Simulation summary

* tetragonal Sr<sub>3</sub>Fe<sub>2</sub>O<sub>5</sub>Cl<sub>2</sub> in I4/mmm: r2SCAN net spin moment 0.00 Bohr magnetons per atom
* orthorhombic MoMn<sub>2</sub>B<sub>4</sub> in Immm: PBE formation energy from the elements -0.46 eV/atom
* rhombohedral Ba<sub>4</sub>SnS<sub>5</sub> in R-3m: r2SCAN calculated band gap 1.67 eV
* monoclinic Pb<sub>4</sub>HgS<sub>5</sub> in C2: r²SCAN+rVV10 calculated minimum vertical gap between the valence and conduction bands 0.80 eV
* VOCl2 in Ama2: r²SCAN+U calculated minimum vertical gap between the valence and conduction bands 1.74 eV
* orthorhombic SrZrF<sub>6</sub> (strontium hexafluorozirconate) in Cmme, gap: HSE06, wavelength: 589, thickness: 500: r²SCAN with independent particles and HSE06's gap, at 589 nm real part of the refractive index at 589 nm (provided the direct gap exceeds the photon energy) 1.54, birefringence Δn at 589 nm for a photon energy below the direct gap 0.021
* monoclinic Pa<sub>2</sub>Mo<sub>3</sub>Si<sub>4</sub> in P2<sub>1</sub>/c: r2SCAN formation energy from the elements -0.54 eV/atom
* orthorhombic BaHgS<sub>2</sub> in Pmc2<sub>1</sub>: r2SCAN formation energy from the elements -1.39 eV/atom
* monoclinic Ba<sub>11</sub>Sb<sub>4</sub>Se<sub>5</sub> in C2/m: r2SCAN calculated band gap 0.41 eV
* Na2LiFeF6 in P21/c: r²SCAN+U volume 11.1 Å3/atom
* monoclinic Mn<sub>2</sub>F<sub>5</sub> in C2/m: PBEsol+U (remark: without LO-TO splitting) highest-frequency Γ mode without LO–TO splitting 580 1/cm
* CaPb2TeO6 in R-3: HSE06 calculated band gap 4.29 eV
* hexagonal Lu<sub>2</sub>CoAl<sub>3</sub> in P6<sub>3</sub>/mmc: r2SCAN theoretical density 7.65 g/cm^3, decomposition energy ΔE<sub>d</sub> (compound minus competing phases) -10 meV per atom, atomization energy per atom 4.53 eV/atom, D(E<sub>F</sub>) 0.42 per eV per atom
* trigonal K<sub>2</sub>LiScF<sub>6</sub> in P-3m1: HSE06 calculated minimum vertical gap between the valence and conduction bands 8.88 eV, theoretical density 2.61 g/cm^3, decomposition energy ΔE<sub>d</sub> (compound minus competing phases) 72 meV per atom
* tetragonal Li<sub>2</sub>InGaTe<sub>4</sub> in I-4, start: r²SCAN: G0W0@r²SCAN lowest direct r2SCAN+G0W0 bandgap 2.84 eV, difference between the direct and fundamental band gaps (G0W0 from r2SCAN) 0.00 eV
* tetragonal BaMnSbAs in P4/nmm: r2SCAN maximum local magnetic moment 4.06 μB, saturation magnetisation μ_0M_s 0.00 T, magnitude of the spin polarization at the Fermi level 0.0 %, min(E<sub>non</sub>-FM) − E<sub>FM</sub> -352 meV per magnetic atom
* Lu10Mn12CuC18 in I-43m, j: 0.9, double counting: fixed, kelvin: 600: PBEsol+DMFT at 600 K with J = 0.9 eV and a fixed double counting, paramagnetic E<sub>g</sub> (DMFT, paramagnetic) 0.0 eV, DMFT mass enhancement 1.5, DMFT Sommerfeld coefficient C<sub>el</sub>/T per formula unit 66.1 mJ/(mol K²), DMFT long-time local moment along one axis in the paramagnetic state, maximum over sites 0.4 μB, max. local √⟨m_z²⟩ (DMFT) 2.05 μB
* NaUOsO6 in P21: r²SCAN+U maximum local magnetic moment 1.16 μB, saturation magnetisation μ_0M_s 0.00 T, min(E<sub>non</sub>-FM) − E<sub>FM</sub> -85.4 meV per magnetic atom
* rhombohedral Zr<sub>2</sub>CBr<sub>2</sub> in R-3m: r²SCAN+rVV10 theoretical density 5.86 g/cm^3, atomization energy per atom 5.99 eV/atom, D(E<sub>F</sub>) 0.23 per eV per atom
* Bi2Hf5S13 in R-3m: r²SCAN+rVV10 theoretical density 6.15 g/cm^3, decomposition energy ΔE<sub>d</sub> (compound minus competing phases) 45 meV per atom, atomization energy per atom 5.35 eV/atom
* half-Heusler lithium zinc antimonide: r2SCAN formation energy from the elements -0.46 eV/atom
* alpha-TiO in C2/m: r2SCAN modulus of rigidity 122 GPa, E 306 GPa
* trigonal Na<sub>2</sub>TcI<sub>6</sub> in P-31m: r²SCAN+rVV10 formation energy from the elements -0.75 eV/atom
* cubic FeCo<sub>3</sub>H in Pm-3m: r2SCAN maximum local magnetic moment 3.09 μB, saturation magnetisation μ_0M_s 1.95 T, magnitude of the spin polarization at the Fermi level 75 %, min(E<sub>non</sub>-FM) − E<sub>FM</sub> 180 meV per magnetic atom